First-principles data

Calculations on Al-site La complexed with Al-site La in α-Al2O3 (charge +1, spin 1/2, about C1 symmetry, nucleus: O with 4 Al at 1.84 to 1.99 Å, 2.57 Å from the atom with the most spin) with DFT-HSE06 yield a smallest-magnitude principal value of the ¹⁷O hyperfine tensor of 1.24 MHz, a principal component of A(¹⁷O) with the second-largest magnitude of 1.28 MHz, a principal component of A(¹⁷O) with the largest absolute value of -12.3 MHz and a core-polarization contribution to the ¹⁷O isotropic hyperfine coupling constant of 3.53 MHz.

With LAK on r2SCAN geometries, we obtain for a Ga atom (bonded to 6 O; to 5 O without the defect; 2.58 Å from the defect) at two interstitial H from a split H2 (charge 0; as one H on metal and a hydroxyl; the metals nearest to either H are In at 1.8 Å, Ga at 2.6 Å, In at 2.7 Å, In at 2.7 Å and In at 2.8 Å) in amorphous In-Ga oxide (In:Ga = 2:1) (remark: such values missed their lab check; a learned potential made the glass) a ⁷¹Ga NMR quadrupolar coupling parameter C_Q of -11.4 MHz.

With r2SCAN+rVV10, we obtain for the band of the scissor of CH2 bonded to two C (2 modes per cell) at the reacting site after the step Ru(chd)(CO)3 → Ru(chd)(CO)2* + CO (chd = 1,3-cyclohexadiene) on β-Si3N4(0001) covered with NH2 (6.0 nm⁻²) and NH (6.0 nm⁻²) (lateral cell size 1.5 nm²) (remark: not checked against measurements; the product may have lower forms) an IR intensity per cell from the dynamic dipole normal to the surface of 1.3 km/mol.

With r2SCAN molecular dynamics, we obtain for one impact of a neutral 25 eV Ar atom on Si(100)-(2×1), with one H on each dimer atom, after adding 5.1 HF per nm² (along the surface normal, aiming point 0.1 Å from the uppermost Si atom, trajectory missing H 1.0 Å above the top by 1.17 Å and H 0.5 Å above the top by 1.29 Å, 0 K slab, depth d > 0 below the host's highest atom, d < 0 above it) (remark: one trajectory, not a mean) an Ek(projectile) at t = 1.2 fs of 25.00 eV, an Ek(projectile) at t = 7.1 fs of 24.78 eV, an Ek(projectile) at t = 13.1 fs of 23.42 eV, an Ek(projectile) at t = 19.1 fs of 19.40 eV, an Ek(projectile) at t = 25.9 fs of 7.34 eV and an Ek(projectile) at t = 27.2 fs of 5.06 eV.

With rev-vdW-DF2, we obtain for C2H6* on Al-terminated D0₂₃ (tI16) ZrAl3(110) an internal C-H bond length of the adsorbate of 1.10 Å and a C–C bond length in the adsorbate of 1.53 Å.

With DFT-HSE06, we obtain for Hf-site Ta complexed with Hf-site Sr in ordered Hf0.5Zr0.5O2 (No. 7) (chemically ordered alloy, most stable configuration at every charge state) (remark: the spin is unsure; the pair may not be bound; not checked against measurements) a P_min (q = -3, EF at VBM), lowest principal value of the elastic dipole tensor Pij (P > 0 for expansion) of 11.9 eV, a P2 (principal elastic dipole components ordered P1 ≤ P2 ≤ P3, positive = expansive), q = -3, EF = E_VBM of 20.0 eV and a largest elastic dipole eigenvalue at charge -3, Fermi energy at the valence-band maximum (positive if the lattice expands) of 32.6 eV.

With r2SCAN + T-matrix and Boltzmann transport, we obtain for Ga-site Ta in zinc indium gallium oxide (ZnInGaO4) (No. 160) (ordered model, q = +2, n_def = 1×10²⁰ cm⁻³, T = 300 K, BTE-RTA without phonon-carrier scattering) (remark: this method missed its lab check on dopants that give free carriers; the defect's scattering is probably a little low; the real, disordered material conducts heat much less well) a MFP below which phonons contribute 50% of the lattice thermal conductivity of 190 nm.

With r2SCAN+rVV10, we obtain for the reaction CoI* + Cl* + HI(g) → CoI2* + HCl(g) at the added Co atom (originally bonded to 4 Cl) on CoCl2(10-14) with one added CoCl2 unit (1.49 nm² cell) (remark: not checked against measurements) a reaction energy of the ligand's uptake of -0.22 eV.

With DFT-r2SCAN, we obtain for a Zn atom (bonded to 4 O; to 5 O without the defect; 3.80 Å from the defect) at interstitial H (charge -1; as a hydroxyl; nearest metals Zn at 2.4 Å, Zn at 2.4 Å, Zn at 2.4 Å, Zn at 2.4 Å and In at 2.5 Å) in In-Zn-O in the amorphous phase (In:Zn at. ratio 1:2) (remark: such values missed their lab check; a learned potential made the glass; it may ionize in a larger cell; metals trap two of the electrons, and in HSE06 such forms are almost never as stable as charge +1) a ⁶⁷Zn NMR quadrupolar coupling parameter C_Q of -35.4 MHz and an EFG tensor asymmetry of 0.13.

Calculations on gaseous SiF4(PMe3) (name: tetrafluoro(trimethylphosphine)silicon) with G0W0@ωB97X-D3(BJ)//ωB97X-D3(BJ) (remark: not checked against measurements) yield an IE of occupied level 15, numbered from the top with degenerate levels merged of 23.5 eV, an IE of occupied level 16, numbered from the top with degenerate levels merged of 25.4 eV, an IE of occupied level 17, numbered from the top with degenerate levels merged of 35.8 eV, an IE of occupied level 18, numbered from the top with degenerate levels merged of 36.6 eV and an IE of occupied level 19, numbered from the top with degenerate levels merged of 37.3 eV.

With LC-ωPBE-D3(BJ)/SMD//B3LYP-D4, we obtain for AlF2(H2O)–OAl(OH)2(H2O) + H3O⁺(aq) (Al–O acid hydrolysis, Al2O3 cluster model) (hydrolytic pathway, 1 M etchant, 3 added explicit waters) (remark: this method missed its lab check; the metal has fewer neighbors than in many solids, so may react far more easily than its film; the metal may hold too few waters; ωB97M-V's barriers on metals are below measured ones; forms with a further bridge, which can be much lower, were left out) a Gibbs energy of activation at 25 °C taken as the largest increase from the reactants or any preceding minimum of 37.8 kJ/mol and a log10 of the pseudo-first-order Eyring rate constant per bond in s⁻¹ at 25 °C and 1 mol/L etchant of 6.2.

With r2SCAN+rVV10, we obtain for WCl5 adsorbed on bare AlN(10-10) (coverage 1.08 per nm², intact) (remark: at best metastable, as a reacted form is lower in r2SCAN+rVV10) a total Bader charge summed over the adsorbate atoms, net of nuclear charge of -1.07 e, an adsorption-induced change in vacuum level, ΔE_vac of 0.94 eV and an adsorbate spin magnetic moment from Hirshfeld partitioning (absolute value) of 0.85 μ_B.